Simulation summary

MoSiGe [P3212], +1.5% biaxial strain in the (0001) plane, other dimensions held; DFT-r2SCAN; E_strained − E_unstrained 8.425 meV/atom; average of the two in-plane principal stresses (tension taken as positive) 6.096 GPa
GaAl3N4 [P-43m], -0.75% biaxial strain in the (001) plane; PET-MAD-S 1.6 (machine-learned potential); E_strained − E_unstrained 1.032 meV/atom; average of the two in-plane principal stresses (tension taken as positive) -2.174 GPa
rutile GeO2 [P42/mnm], +3.6% shear strain between [001] and [100]; AM05; E_strained − E_unstrained 5.204 meV/atom; shearing stress 4.707 GPa
trigonal As3 B2 Ga4 Sb3 [P3m1], +0.5% biaxial strain in the (0001) plane; DFT-HSE06; E_strained − E_unstrained 0.509 meV/atom; average of the two in-plane principal stresses (tension taken as positive) 0.708 GPa